Simulation summary

Compound; Space group; Case; Theory; Volume [Å³ per atom]
ilmenite-type CuO3V; R-3; -; r²SCAN+U+rVV10; 10.0
AgHg2Pu5; P2/m; -; r²SCAN; 26.5
BMn2Tc; Cmcm; -; r²SCAN; 11.0
MoN2Zn; P3m1; -; r²SCAN; 10.2
RbInGeCl6; P21; -; r²SCAN; 32.7
O5VZn3; Pmn2_1; -; r²SCAN+U+rVV10; 12.9
BiMn3Zr2; P6_3/mmc; -; r²SCAN; 19.0
Co2GeTe5; Pnnm; ISPIN = 1; r²SCAN+rVV10; 23.7
AsCo3P; R3m; -; r²SCAN+rVV10; 12.0
Bi4IrO9; R-3c; -; r²SCAN; 13.9
RuIrTaSe6; C2/m; -; r²SCAN+rVV10; 21.6
hexagonal Ge2Sb2Te5; P-3m1; -; r²SCAN+D4; 31.5
Zr6MnRu3Ga2O2; Imm2; -; r²SCAN; 15.6
B3C2MgN; C2/c; -; r²SCAN; 9.8
TaRhCu; Pnma; -; r²SCAN; 14.5
N2O2WZr; P2_1; -; r²SCAN; 10.9
Cd4Fe6Te13; I-43m; -; r²SCAN; 36.2
FeNi2Zn; Fm-3m; -; r²SCAN; 11.5
CaPb3Se4; Pm-3m; -; r²SCAN+rVV10; 28.3
CrMn2O6; P4_2/mnm; -; r²SCAN; 9.2
InLiRb4Sn3; Cc; -; r²SCAN; 40.5
CrGa3V4; P4/mmm; -; r²SCAN; 14.3
Ru2AgP3; P21/m; no spin; r²SCAN+rVV10; 14.7
C2TaV; R-3m; -; r²SCAN; 10.1
Co2N3NbSr; P4/nmm; -; r²SCAN; 12.4
Ca4O3; R-3m; -; r²SCAN; 16.8
Ba3Se5Si; I4/mcm; -; r²SCAN; 30.5
CoCuFeN4NiSr2; I4/mmm; -; r²SCAN; 13.9
FeHfNiO5; Pca2_1; -; r²SCAN+U+rVV10; 10.8
Ir3Si4W; C2/m; -; r²SCAN; 14.2
Si3VW4; I4/mcm; -; r²SCAN; 13.9
Cu3NiO4; P-1; -; r²SCAN+U; 9.9